Computed values

## Lu3Ru2Pt (P4/mmm)
MACE-MPA-0 (machine-learned potential) results
average volume per atom: 18.8 Å^3/atom

## HfMnCoSn (F-43m)
PET-OMat-S (machine-learned potential) results
average volume per atom: 15.2 Å^3/atom